DFT results

At the r2SCAN level, MgIrGa5 (P4/mmm) shows an interband contribution to ε_2 at 0.5 eV of 49, an interband contribution to ε_2 at 0.75 eV of 38, an interband contribution to ε_2 at 1 eV of 39, an interband contribution to ε_2 at 1.25 eV of 41, an interband contribution to ε_2 at 1.5 eV of 41 and an interband contribution to ε_2 at 2 eV of 34.